Compound	Symmetry	Case	Theory	Remark	Result
In-Zn-O in the amorphous phase (In:Zn at. ratio 1:3)	-	O atom (neighbours Zn at 1.96 Å (which has 4 O), Zn at 2.00 Å (4 O), Zn at 2.01 Å (4 O), In at 2.37 Å (6 O)), quenched structure 6, no defects, broadening of 1 eV, energy axis shifted so the ZnO peak matches experiment	r2SCAN with half a core hole	not checked against measurements; a learned potential made the glass	peak cross-section of the O K-edge absorption (1st of 3 peaks) 1.06 Mb; peak cross-section of the O K-edge absorption (2nd of 3 peaks) 1.11 Mb; peak cross-section of the O K-edge absorption (3rd of 3 peaks) 0.56 Mb
hydroxylated rutile SnO2(110), with 4.7 terminal OH and 4.7 bridging OH per nm²	-	reaction O-SnBr3* + H2O → O-SnBr2(OH)* + HBr (co-reactant's ligand exchange; following O-H* + SnBr4 → O-SnBr3* + HBr; the grafted Sn is bonded to one O and one OH of the surface), 1.29 nm² cell	transition-state theory on HSE06-D3(BJ)//r2SCAN+rVV10	r2SCAN+rVV10 missed its lab check on barriers; sensitive to the slab's thickness; the products lie above the transition state	log10 of the rate constant of crossing the barrier in s⁻¹ (from the adsorbed state, 300 °C) 4.4; log10 of the rate constant of crossing the barrier in s⁻¹ (from the adsorbed state, 400 °C) 5.6
shorted capacitor of wurtzite Al0.67Sc0.33N (0001) on Pt(111) and under W-ended WN(0001)	-	8 cation planes thick, ordered alloy with zigzag chains of the rarer cation, fcc Pt and NiAs-type WN strained to fit the film, abrupt single-domain model, polarized toward the top interface, planes counted from the interface that the polarization points away from	r2SCAN+rVV10	not checked against measurements	out-of-plane polar cation-anion offset in cation plane 7 0.49 Å; out-of-plane polar cation-anion offset in cation plane 8 0.53 Å
the reaction Ru(Me-amd)2(CO)2* → Ru(Me-amd)(CO)2* + Me-amd* on Ru(0001) precovered with 13.2 Al per nm²	-	1.59 nm² cell, Me-amd: N,N'-dimethylacetamidinate	rev-vdW-DF2	this method missed its lab check on clean surfaces' barriers; the surface itself rearranges; the search may have missed a lower arrangement of the layer; the clean surface was searched harder than the layer; DFT didn't follow the whole path; it binds differently on the clean surface	energy of the transition state less that on the clean surface, both relative to the gas 2.86 eV
α-Al2O3	R-3c	F_O–C_O, q = +1, S = 1, approximate C1 symmetry	r2SCAN on HSE06 geometries	such values missed their lab check; the ground state is unsure; not corrected for spin contamination	zero-field splitting D (spin-spin part only) 21641 MHz; size of the zero-field splitting E (spin-spin part only) 150 MHz
Cl* on P-precovered, Al/Co-terminated CoAl(110) (5.5 P/nm²)	-	cell cross-section 0.91 nm^2	r2SCAN+rVV10//rev-vdW-DF2	the same calculation in rev-vdW-DF2 missed its lab check on clean surfaces; the energy of spin polarization is rev-vdW-DF2's; the slab's lower magnetic state isn't used	adsorption energy (negative if bound) -2.94 eV; change in adsorption energy from the clean surface (positive if weaker) 1.05 eV
the gas-phase oxidative addition Ir(MeCp) + H2S → IrH(MeCp)(SH)	-	-	transition-state theory with Eckart tunneling on PW6B95-D3(BJ)//ωB97X-D3(BJ)	the same calculation in ωB97M-V missed its lab check on rates; in ωB97M-V at 300 °C it's limited by collisions, so only an upper bound; needs a change of spin, so may be far slower; overstated, as the saddle lies below the reactants; may be far slower at low pressure; strong spin-orbit coupling is left out	log10 of the rate constant in cm³ molecule⁻¹ s⁻¹ (100 °C, triplet path, high-pressure limit) -9.4; log10 of the rate constant in cm³ molecule⁻¹ s⁻¹ (200 °C, triplet path, high-pressure limit) -9.3; log10 of the rate constant in cm³ molecule⁻¹ s⁻¹ (300 °C, triplet path, high-pressure limit) -9.3; log10 of the rate constant in cm³ molecule⁻¹ s⁻¹ (400 °C, triplet path, high-pressure limit) -9.3
fluorinated monoclinic ZrO2(001) with 7.5 bridging F per nm²	-	recoil ejection of ZrF2 from the surface, one trajectory at a recoil energy of 13.88 eV, collective outward-normal kick to ZrF2 including bridging ligands, 4 Zr-O and 2 F-Zr surface bonds, Zr 1.14 Å below the highest atom, 1.07 nm² cell, 0 K, departing species defined as the kicked atoms and any ligands hanging on them, excluding any that split off	r2SCAN molecular dynamics	-	force pulling the departing fragment back (at 13.13 fs) 6.30 eV/Å; force pulling the departing fragment back (at 24.28 fs) 5.20 eV/Å; force pulling the departing fragment back (at 39.28 fs) 3.85 eV/Å; force pulling the departing fragment back (at 56.26 fs) 2.91 eV/Å; force pulling the departing fragment back (at 76.46 fs) 3.91 eV/Å; force pulling the departing fragment back (at 102.79 fs) -0.63 eV/Å
gaseous Co(CO)(NO)(SMe2)	-	name: carbonyl(dimethyl sulfide)(nitrosyl)cobalt	ωB97M-V//ωB97X-D3(BJ)	spin-contaminated	Co 3d share of the extra electron's orbital in the relaxed anion 79 %; C 2p share of the extra electron's orbital in the relaxed anion 6 %; share of the extra electron's orbital in the relaxed anion that lies outside the free atoms' occupied shells 5 %; root-mean-square radius of the extra electron's orbital in the relaxed anion 1.3 Å
Ta(NMe2)5 adsorbed on Ge(100)-(2×1), with one OH and one H on each dimer, and every OH on the same side of the row	-	associative (non-dissociative) adsorption at 0.78 nm⁻²	ωB97M-V//r2SCAN+rVV10	not checked against measurements; at best metastable, as a reacted form is lower in r2SCAN+rVV10	adsorption energy (negative if bound) -1.17 eV
amorphous In-Ga-Zn-O (In:Ga:Zn = 3:1:2)	-	O atom (bonded to 1 In, 1 Ga and 1 Zn; 2.73 Å from the defect) at an O vacancy (charge 0; the missing O was bonded to 3 In and 1 Ga; nearest metals In at 1.9 Å, In at 2.1 Å, In at 2.3 Å, Ga at 2.9 Å and Zn at 3.3 Å)	r2SCAN	such values missed their lab check; a learned potential made the glass	quadrupole coupling C_Q of ¹⁷O 4.20 MHz; field-gradient asymmetry η 0.35
perovskite-phase SrZrO3 with 1 aluminum and 1 tantalum co-substituted for zirconium in every 8 formula units	-	lowest-energy ordering found, stress-free, P-1 symmetry, pseudocubic a ≤ b ≤ c, single-domain clamped crystal at 0 K	LDA	the same calculation in r2SCAN+rVV10 missed its lab check	lowest principal static permittivity 31.1; middle principal static permittivity 33.1; highest principal static permittivity 74.7